First-principles data

| Compound | Space group | Theory | Result | experiment |
|---|---|---|---|---|
| Mo2O5 | C2/m | r2SCAN+U | E_f -1.88 eV per atom | - |
| Co₂Fe | P6/mmm | a learned potential, on a structure that the potential relaxed and DFT didn't | equilibrium volume V_0 from ML force field relaxation only (no DFT relaxation) 11.30 A^3/atom; MLFF formation energy E_form of the MLFF-optimised structure without DFT re-optimisation 0.091 eV per atom; ΔE_MLIP vs. competing phases (MLIP-relaxed, not DFT-relaxed) 164 meV atom⁻¹ | - |
| Mn₂PaP₂ | I4/mmm | DFT-r2SCAN | density 8.79 g/cm³; cohesive energy (E_coh) 4.76 eV per atom; DOS at E_F 0.598 per eV per atom | - |
| chalcopyrite CaGeN₂ | - | r2SCAN+rVV10 | net magnetization 0.00 μB per atom | - |
| Hg₃Se₂S | C2 | HSE06+D3 | calculated direct band gap 1.47 eV; density 9.02 g/cm³; E_hull (compound itself excluded from the hull) 4 meV atom⁻¹ | - |
| PdMn₂MgO₆ | Cmmm | r2SCAN+U | E_f -1.83 eV per atom | - |
| AuCs₂Sb | Cmcm | DFT-r2SCAN | net magnetization 0.00 μB per atom | - |
| Ni₃Si | I4/mmm | DFT-r2SCAN | density 8.12 g/cm³; E_hull (compound itself excluded from the hull) 47 meV atom⁻¹; cohesive energy (E_coh) 5.05 eV per atom; DOS at E_F 0.50 per eV per atom | Ni3Si (Pm-3m): density 7.857 g/cm³ (X-ray) |
| CdPa2O6 | Immm | r2SCAN+U | E_f -3.43 eV per atom | - |
| Pb₂AgBS₄ | I4̄2m | r2SCAN+rVV10 | E_f -0.40 eV per atom | - |
| WCa₃O₆ | R3̄ | r2SCAN+U | net magnetization 0.00 μB per atom | - |
| Cu3Co2O8 | R3m | DFT-r2SCAN | density 5.45 g/cm³; E_hull (compound itself excluded from the hull) 119 meV atom⁻¹; cohesive energy (E_coh) 4.14 eV per atom; DOS at E_F 0.17 per eV per atom | - |
| AlCuCs₂Cl₆ | I4̄2m | DFT-HSE06 | calculated direct band gap 4.62 eV | - |
| AlInAg₂Se₄ | Pc | DFT-HSE06 | calculated band-gap energy 1.68 eV | - |
| AlCr₃B₂ | Pmm2 | DFT-r2SCAN | elastic shear modulus 158 GPa; Young's modulus (Y) 368 GPa | - |
| RbGeSi2As3 | Cmc21 | DFT-HSE06 | calculated band-gap energy 1.61 eV | - |
| EuBeSiO4 | I-4 | DFT-r2SCAN | calculated band-gap energy 1.00 eV | - |
| MnS₂O₇ | C2 | PBEsol+U+V | PBEsol+U+V d-orbital weight at the VBM 5 %; mean U_LR 7.39 eV; average intersite interaction V with the ligands from linear-response theory 1.41 eV | - |
| Zn₂Eu₂P₃ | C2/m | DFT-PBE | calculated band-gap energy 0.00 eV | - |
| NbTl₃Se₄ | I4̄3m | r2SCAN+rVV10 | E_f -0.68 eV per atom | - |
| Ni₃CoMg₄Si₄ | Pm | DFT-r2SCAN | density 4.41 g/cm³; E_hull (compound itself excluded from the hull) 6 meV atom⁻¹; cohesive energy (E_coh) 4.09 eV per atom; DOS at E_F 0.30 per eV per atom | - |
| AlZnPt₂ | Fm3̄m | DFT-r2SCAN | E_f -0.81 eV per atom | - |
| Ga₄PdMn | P4₂/mmc | DFT-r2SCAN | E_f -0.28 eV per atom | - |
| ScMgCsSe₃ | Cmcm | r2SCAN+rVV10 | density 4.22 g/cm³; E_hull (compound itself excluded from the hull) 28 meV atom⁻¹; cohesive energy (E_coh) 4.21 eV per atom | - |
| RbNaCu2O4 | Pmmn | r2SCAN+rVV10, harmonic | softest optical mode frequency at the Γ point (r2SCAN, negative for an unstable mode) 41 cm-1; r2SCAN maximum zone-center phonon frequency without the nonanalytic correction 721 cm-1; r2SCAN frequency of the softest cell-doubling mode (imaginary shown as negative) 22 cm-1; wavenumber of the largest imaginary mode at the r²SCAN level (written as negative, 0 if absent) 0 cm-1; max. phonon freq. (r2SCAN) 736 cm-1; average phonon frequency (r2SCAN) 324 cm-1 | - |
| CuGd₂KS₄ | Cmcm | r2SCAN+rVV10 | E_f -1.91 eV per atom | - |
| Cr₂O₅ | C2/m | r2SCAN+U | density 3.31 g/cm³; E_hull (compound itself excluded from the hull) 66 meV atom⁻¹ | - |
| BaPbAu4S4 | C2 | r2SCAN with spin-orbit coupling | r2SCAN spin splitting at the valence band maximum 16 meV; Rashba parameter at the VBM (r2SCAN) 0.19 eV Å; uniaxial share of the spin texture around the valence band maximum, calculated with r2SCAN 67 %; overall single-axis fraction of the VBM spin texture (r2SCAN) 67 %; spin splitting at the bottom of the conduction band with the r2SCAN meta-GGA 227 meV | - |
| Na₂KPO₄ | I4̄2m | DD-r2SCANH | DD-r²SCANH direct–fundamental gap difference E_g,dir − E_g 0.23 eV | - |
| CuFrCl₃ | I4/mcm | r2SCAN+rVV10 | net magnetization 0.00 μB per atom | - |
| Na3BiO3 | R-3 | DFT-PBE | density 3.78 g/cm³; E_hull (compound itself excluded from the hull) 77 meV atom⁻¹; cohesive energy (E_coh) 3.50 eV per atom | - |
| LaKTe₂ | R3̄m | r2SCAN+rVV10 | density 4.69 g/cm³; cohesive energy (E_coh) 4.28 eV per atom | - |